Simulation summary

HfZr3O8 (Pmmm), on the lattice of HfTi3O8
functional: GGA-PBE
computed band gap Eg: 3.90 eV

Ge2 Ni1 Zr1 (Pmn21), +1% equibiaxial strain in (001)
functional: GGA-PBE
unit cell dimension a: 3.988 Å
unit-cell edge length b: 6.155 Å
unit-cell edge length c: 5.464 Å
calculated density: 7.311 g/cc
average nearest-neighbor distance: 2.513 Å
shortest Ni–X distance (X in the first shell): 2.445 Å

Cu1 H2 K1 O2 (C2)
functional: PBEsol+D3(BJ)
atomic volume: 12.7 Å3/atom

La1 O7 Sc1 Si2 (C2)
functional: GW (G₀W₀@PBE)
computed band gap Eg: 7.50 eV